Compound; Case; Functional; Remark; Result
(Y, Al) co-substituted perovskite BaTiO₃ (2 Y on Ba sites and 2 Al on Ti sites per 8 formula units); one quasi-random cell, stress-free, space group Cm, pseudocubic axes a ≤ b ≤ c, single domain at 0 K and fixed strain; r2SCAN+rVV10 with PBEsol's Born charges and ε∞; "this method missed its lab check; the cell is polar, so this may be a frozen ferroelectric's response"; "average total (electronic + ionic) dielectric constant 76.7; static dielectric constant along a 93.6; static dielectric constant along b 93.6; εc(0) 42.9"
anatase TiO2 with 1 Zn for Ti and 1 interstitial Zn in 16 formula units; lowest arrangement found, stress-free, space group Pm, the ideal anatase cell's axes a ≤ b, single domain at 0 K and fixed strain; GGA-PBEsol; "the same calculation in r2SCAN+rVV10 missed its lab check; functionals give different space groups; the cell is polar, so this may be a frozen ferroelectric's response"; "average total (electronic + ionic) dielectric constant 79.6; static dielectric constant along a 125; static dielectric constant along b 85.5; εc(0) 27.9"
polar orthorhombic (Pca21) Hf₀.₅Zr₀.₅O₂ with La on 9.38% of the cation sites and V on 9.38% of the cation sites; stress-free, one quasi-random Hf13Zr13La3V3O64 cell; LDA; -; "mean strain-clamped static permittivity, electronic plus ionic 29.9; low-frequency dielectric constant along [100], the long axis, at constant strain 25.1; κ along b (static, fixed strain) 31.5; low-frequency dielectric constant along [001], the polar axis, at constant strain 33.2"
layered Y-doped Pca2₁ HfO₂, Y on 12.5% of cation sites filling adjacent cation planes ⊥ b in turn, with compensating vacancies on 3.12% of O sites; stress-free, Hf28Y4O62 cell; HSE06; -; "mean strain-clamped static permittivity, electronic plus ionic 21.5; low-frequency dielectric constant along [100], the long axis, at constant strain 19.0; κ along b (static, fixed strain) 21.8; low-frequency dielectric constant along [001], the polar axis, at constant strain 23.7"
Sr₅Ti₄O₁₃:Sn (Ruddlesden-Popper structure, 2 Sn in place of Ti per 2 f.u.); lowest arrangement found, stress-free, space group Aea2, the ideal Ruddlesden-Popper cell's axes a ≤ b, single domain at 0 K and fixed strain; r2SCAN+rVV10 with PBEsol's Born charges and ε∞; "this method missed its lab check; a very soft mode makes the permittivity uncertain along one axis; functionals disagree over twofold along one direction; functionals disagree on whether it's polar; its symmetry isn't settled"; "average total (electronic + ionic) dielectric constant 1320; static dielectric constant along a 1960; static dielectric constant along b 1960; εc(0) 26.7"
(Sc, V) co-doped rutile TiO₂ with 1 Sc and 1 V on Ti sites in 16 formula units; lowest arrangement found, stress-free, space group Cm, the ideal rutile cell's axes a ≤ b, single domain at 0 K and fixed strain; GGA-PBEsol; "the same calculation in r2SCAN+rVV10 missed its lab check; the cell is polar, so this may be a frozen ferroelectric's response; undoped rutile TiO2 comes out much too soft"; "average total (electronic + ionic) dielectric constant 315; static dielectric constant along a 260; static dielectric constant along b 260; εc(0) 425"
t-phase Hf₀.₅Zr₀.₅O₂ (space group P42/nmc) with 6.25 cation% Y and 6.25 cation% P; stress-free, one quasi-random Hf14Zr14Y2P2O64 cell; HSE06; "the same calculation in r2SCAN+rVV10 missed its lab check; the tetragonal cell is distorted, and is tetragonal only on average; linear only in small fields"; "mean strain-clamped static permittivity, electronic plus ionic 32.9; smallest principal static relative permittivity, strain-clamped 22.9; middle principal static relative permittivity at fixed strain 34.2; highest principal static relative permittivity at constant strain 41.6"
tetragonal (P42/nmc) Hf0.5Zr0.5O2 with Sr on 6.25% of the cation sites and W on 6.25% of the cation sites; stress-free, one quasi-random Hf14Zr14Sr2W2O64 cell; HSE06; "the same calculation in r2SCAN+rVV10 missed its lab check; the tetragonal cell is distorted, and is tetragonal only on average; functionals disagree widely"; "mean strain-clamped static permittivity, electronic plus ionic 51.3; smallest principal static relative permittivity, strain-clamped 20.2; middle principal static relative permittivity at fixed strain 44.8; highest principal static relative permittivity at constant strain 88.8"
(Mg, W) co-doped monoclinic Hf₀.₅Zr₀.₅O₂ (P21/c) with 6.25% Mg and 6.25% W on the cation sites; stress-free, one quasi-random Hf14Zr14Mg2W2O64 cell; r²SCAN; -; "mean strain-clamped static permittivity, electronic plus ionic 20.0; smallest principal static relative permittivity, strain-clamped 16.3; middle principal static relative permittivity at fixed strain 21.1; highest principal static relative permittivity at constant strain 22.6"
polar orthorhombic (Pca21) ZrO2 with Ga on 9.38% of the cation sites and V on 9.38% of the cation sites; stress-free, one quasi-random Zr26Ga3V3O64 cell; GGA-PBEsol; -; "mean strain-clamped static permittivity, electronic plus ionic 35.3; low-frequency dielectric constant along [100], the long axis, at constant strain 29.7; κ along b (static, fixed strain) 36.6; low-frequency dielectric constant along [001], the polar axis, at constant strain 39.7"
lanthanum-doped Hf₀.₂₅Zr₀.₇₅O₂, monoclinic P21/c polymorph, 6.25% cation-site substitution, 1.56% of O sites vacant as compensation; stress-free, one quasi-random Zr23Hf7La2O63 cell; HSE06; -; "mean strain-clamped static permittivity, electronic plus ionic 19.7; smallest principal static relative permittivity, strain-clamped 16.8; middle principal static relative permittivity at fixed strain 20.5; highest principal static relative permittivity at constant strain 21.9"
anatase TiO2 with 1 La for Ti and 1 Sb for Ti in 16 formula units; lowest arrangement found, stress-free, space group P1, the ideal anatase cell's axes a ≤ b, single domain at 0 K and fixed strain; r2SCAN+rVV10 with PBEsol's Born charges and ε∞; "this method missed its lab check; functionals give different space groups; the cell is polar, so this may be a frozen ferroelectric's response"; "average total (electronic + ionic) dielectric constant 39.2; static dielectric constant along a 38.2; static dielectric constant along b 55.1; εc(0) 24.4"
polar Pca2₁ HfO₂ with cation-site Y and anion-site H fractions of 3.12% and 1.56% respectively; stress-free, one quasi-random Hf31YO63H cell; HSE06; -; "mean strain-clamped static permittivity, electronic plus ionic 20.7; low-frequency dielectric constant along [100], the long axis, at constant strain 18.2; κ along b (static, fixed strain) 22.2; low-frequency dielectric constant along [001], the polar axis, at constant strain 21.6"
perovskite BaZrO3 with 2 Gd for Ba and 1 Ba vacancy in 8 formula units; lowest arrangement found, stress-free, space group Pmm2, pseudocubic axes a ≤ b ≤ c, single domain at 0 K and fixed strain; r2SCAN+rVV10 with PBEsol's Born charges and ε∞; "this method missed its lab check; the cell is polar, so this may be a frozen ferroelectric's response"; "average total (electronic + ionic) dielectric constant 30.9; static dielectric constant along a 29.2; static dielectric constant along b 30.5; εc(0) 33.1"
perovskite BaTiO₃ with 2 K for Ba and 2 Ta for Ti per 8 formula units; one quasi-random cell, stress-free, space group Cm, pseudocubic axes a ≤ b ≤ c, single domain at 0 K and fixed strain; LDA; "the same calculation in r2SCAN+rVV10 missed its lab check; the cell is polar, so this may be a frozen ferroelectric's response"; "average total (electronic + ionic) dielectric constant 64.4; static dielectric constant along a 74.6; static dielectric constant along b 74.6; εc(0) 43.9"
polar orthorhombic (Pca21) ZrO2 with Mg on 6.25% of the cation sites and Mo on 6.25% of the cation sites; stress-free, one quasi-random Zr28Mg2Mo2O64 cell; r²SCAN; -; "mean strain-clamped static permittivity, electronic plus ionic 28.9; low-frequency dielectric constant along [100], the long axis, at constant strain 22.2; κ along b (static, fixed strain) 30.7; low-frequency dielectric constant along [001], the polar axis, at constant strain 33.8"
(Ca, Ta) co-doped monoclinic Hf₀.₅Zr₀.₅O₂ (P21/c) with 3.12% Ca and 6.25% Ta on the cation sites; stress-free, one quasi-random Zr15Hf14Ta2CaO64 cell; r²SCAN; -; "mean strain-clamped static permittivity, electronic plus ionic 19.4; smallest principal static relative permittivity, strain-clamped 15.7; middle principal static relative permittivity at fixed strain 20.2; highest principal static relative permittivity at constant strain 22.1"
polar orthorhombic (Pca21) ZrO₂ with Si on 3.12% of the cation sites and Ti on 3.12% of the cation sites; stress-free, one quasi-random Zr30SiTiO64 cell; GGA-PBEsol; "the polar phase is strongly distorted; linear only in small fields"; "mean strain-clamped static permittivity, electronic plus ionic 36.8; low-frequency dielectric constant along [100], the long axis, at constant strain 21.6; κ along b (static, fixed strain) 35.4; low-frequency dielectric constant along [001], the polar axis, at constant strain 53.3"
RP-phase Sr₅Ti₄O₁₃ co-doped with 2 La at the Sr site and 2 Al at the Ti site per 2 f.u.; lowest arrangement found, stress-free, space group P-1, the ideal Ruddlesden-Popper cell's axes a ≤ b, single domain at 0 K and fixed strain; GGA-PBEsol; "the same calculation in r2SCAN+rVV10 missed its lab check; its symmetry isn't settled"; "average total (electronic + ionic) dielectric constant 59.1; static dielectric constant along a 73.7; static dielectric constant along b 73.5; εc(0) 30.2"
tetragonal P42/nmc Hf₀.₅Zr₀.₅O₂ with Sc substituting 3.12% of the cation sites and F substituting 1.56% of the anion sites; stress-free, one quasi-random Zr16Hf15ScO63F cell; LDA; "the same calculation in r2SCAN+rVV10 missed its lab check; functionals disagree widely"; "mean strain-clamped static permittivity, electronic plus ionic 47.6; smallest principal static relative permittivity, strain-clamped 19.4; middle principal static relative permittivity at fixed strain 58.8; highest principal static relative permittivity at constant strain 64.7"
terbium-doped ZrO₂, monoclinic P21/c polymorph, 12.5% cation-site substitution, 3.12% of O sites vacant as compensation; stress-free, one quasi-random Zr28Tb4O62 cell; r2SCAN+rVV10; -; "mean strain-clamped static permittivity, electronic plus ionic 19.5; smallest principal static relative permittivity, strain-clamped 16.7; middle principal static relative permittivity at fixed strain 20.1; highest principal static relative permittivity at constant strain 21.7"
tetragonal (P42/nmc) ZrO2 with S on 1.56% of the anion sites; stress-free, Zr32O63S cell; r2SCAN+rVV10; "this method missed its lab check; the tetragonal cell is distorted, and is tetragonal only on average; functionals disagree widely"; "mean strain-clamped static permittivity, electronic plus ionic 51.6; smallest principal static relative permittivity, strain-clamped 19.2; middle principal static relative permittivity at fixed strain 60.6; highest principal static relative permittivity at constant strain 75.1"
Sr-site co-doped Ruddlesden-Popper Sr₄Ti₃O₁₀ (1 La + 1 Na per 2-formula-unit cell); lowest arrangement found, stress-free, space group P1, the ideal Ruddlesden-Popper cell's axes a ≤ b, single domain at 0 K and fixed strain; LDA; "the same calculation in r2SCAN+rVV10 missed its lab check; the Ruddlesden-Popper cell can't hold tilts that may lower it; the cell is polar, so this may be a frozen ferroelectric's response"; "average total (electronic + ionic) dielectric constant 88.1; static dielectric constant along a 110; static dielectric constant along b 128; εc(0) 26.0"
a (111) superlattice of perovskite CaTiO3 and CaHfO3; 1 and 1 cation planes in turn, stress-free, space group P21/c, pseudocubic axes a ≤ b ≤ c, single domain at 0 K and fixed strain; r2SCAN+rVV10 with PBEsol's Born charges and ε∞; "this method missed its lab check; r2SCAN+rVV10 overestimates undoped CaTiO3's permittivity"; "average total (electronic + ionic) dielectric constant 44.7; out-of-plane εs 44.8; static dielectric constant along a 48.9; static dielectric constant along b 42.5; εc(0) 42.5"
t-phase Hf₀.₅Zr₀.₅O₂ (space group P42/nmc) with 3.12 cation% Mg and 6.25 cation% Ta; stress-free, one quasi-random Zr15Hf14Ta2MgO64 cell; r²SCAN; "the same calculation in r2SCAN+rVV10 missed its lab check; functionals disagree widely"; "mean strain-clamped static permittivity, electronic plus ionic 73.9; smallest principal static relative permittivity, strain-clamped 19.0; middle principal static relative permittivity at fixed strain 74.6; highest principal static relative permittivity at constant strain 128.1"
monoclinic (P21/c) HfO2 with S on 3.12% of the anion sites; stress-free, Hf32O62S2 cell; HSE06; -; "mean strain-clamped static permittivity, electronic plus ionic 18.0; smallest principal static relative permittivity, strain-clamped 15.2; middle principal static relative permittivity at fixed strain 18.6; highest principal static relative permittivity at constant strain 20.2"
Hf₀.₅Zr₀.₅O₂:Ti (Pca2₁, Ti on 12.5% of cation sites); (111) film at +2% biaxial strain, one quasi-random Hf14Zr14Ti4O64 cell; LDA; not checked against measurements; "mean strain-clamped static permittivity, electronic plus ionic 31.3; out-of-plane static dielectric constant at fixed strain 27.8; direction-averaged optical permittivity 5.59; low-frequency dielectric constant along [100], the long axis, at constant strain 25.2; κ along b (static, fixed strain) 34.6; low-frequency dielectric constant along [001], the polar axis, at constant strain 34.2"
polar orthorhombic (Pca21) Hf₀.₅Zr₀.₅O₂ with Sr on 3.12% of the cation sites and Ta on 6.25% of the cation sites; stress-free, one quasi-random Zr15Hf14Ta2SrO64 cell; r2SCAN+rVV10; -; "mean strain-clamped static permittivity, electronic plus ionic 23.7; low-frequency dielectric constant along [100], the long axis, at constant strain 20.8; κ along b (static, fixed strain) 25.9; low-frequency dielectric constant along [001], the polar axis, at constant strain 24.4"
polar orthorhombic (Pca21) Hf₀.₅Zr₀.₅O₂ with Ba on 6.25% of the cation sites and W on 6.25% of the cation sites; stress-free, one quasi-random Hf14Zr14Ba2W2O64 cell; GGA-PBEsol; -; "mean strain-clamped static permittivity, electronic plus ionic 29.7; low-frequency dielectric constant along [100], the long axis, at constant strain 24.6; κ along b (static, fixed strain) 34.3; low-frequency dielectric constant along [001], the polar axis, at constant strain 30.1"
(Bi, Sc) co-substituted perovskite BaTiO₃ (2 Bi on Ba sites and 2 Sc on Ti sites per 8 formula units); one quasi-random cell, stress-free, space group Cm, pseudocubic axes a ≤ b ≤ c, single domain at 0 K and fixed strain; GGA-PBEsol; "the same calculation in r2SCAN+rVV10 missed its lab check; the cell is polar, so this may be a frozen ferroelectric's response"; "average total (electronic + ionic) dielectric constant 55.6; static dielectric constant along a 70.1; static dielectric constant along b 70.1; εc(0) 26.5"
polar orthorhombic (Pca21) HfO₂ with Ba on 3.12% of the cation sites and Ta on 6.25% of the cation sites; stress-free, one quasi-random Hf29Ta2BaO64 cell; HSE06; -; "mean strain-clamped static permittivity, electronic plus ionic 22.7; low-frequency dielectric constant along [100], the long axis, at constant strain 19.9; κ along b (static, fixed strain) 25.2; low-frequency dielectric constant along [001], the polar axis, at constant strain 22.9"
Ge-doped t-Hf₀.₇₅Zr₀.₂₅O₂ (P42/nmc, 3.12% Ge on cation sites); stress-free, one quasi-random Hf23Zr8GeO64 cell; HSE06; "the same calculation in r2SCAN+rVV10 missed its lab check; functionals disagree widely"; "mean strain-clamped static permittivity, electronic plus ionic 65.2; smallest principal static relative permittivity, strain-clamped 18.4; middle principal static relative permittivity at fixed strain 85.8; highest principal static relative permittivity at constant strain 91.5"